Q: What does DFT (r2SCAN) give for hexagonal Ti3W2B4C3 (P-6m2, #187)?
A: The bulk modulus B is 295 GPa.

Task: estimate the DFT (r2SCAN) result for rhombohedral Mn2Cu3Ga (R-3m, #166).
Answer: bulk modulus B 124 GPa

Q: What does DFT (r2SCAN) give for cubic Cr3B7O13Br boracite?
A: The bulk modulus B is 170 GPa.

Q: What does r2SCAN+U give for monoclinic SrGe2VO6 (C2/c, #15)?
A: The bulk modulus B is 108 GPa.

Q: What does r2SCAN+rVV10 give for tetragonal Fe4CoNiPd2Al8 (I4/mmm, #139)?
A: The bulk modulus B is 154 GPa.

Q: What does DFT (r2SCAN) give for monoclinic Y2Be2ZrO7 (C2/c, #15)?
A: The bulk modulus B is 159 GPa.

Task: estimate the r2SCAN+rVV10 result for trigonal CdSb4Se4 (P-3m1, #164).
Answer: bulk modulus B 36 GPa

Task: estimate the r2SCAN+U result for hexagonal Cu3FeRh4O9 (P-6m2, #187).
Answer: bulk modulus B 193 GPa

Task: estimate the r2SCAN+rVV10 result for orthorhombic Pb2HfO4 (Pbam, #55).
Answer: bulk modulus B 48 GPa

Task: estimate the DFT (r2SCAN) result for tetragonal Zn3Fe2GeS8 (P-42_1c, #114).
Answer: bulk modulus B 46 GPa

Task: estimate the DFT (r2SCAN) result for Mg6Sc7Ti5S24 (P-3m1).
Answer: bulk modulus B 78 GPa

Q: What does r2SCAN+D4 give for 1T-silicon ditelluride?
A: The bulk modulus B is 31 GPa.

Q: What does DFT (r2SCAN) give for ZrTi2Mo2N5 (R-3m)?
A: The bulk modulus B is 303 GPa.

Task: estimate the DFT (r2SCAN) result for La2MgSnO6 (P21/c).
Answer: bulk modulus B 148 GPa

Task: estimate the DFT (r2SCAN) result for rhombohedral MgTcO3 (R-3, #148).
Answer: bulk modulus B 166 GPa

Q: What does r2SCAN+U give for rhombohedral Bi2CoMnO6 (R3, #146)?
A: The bulk modulus B is 121 GPa.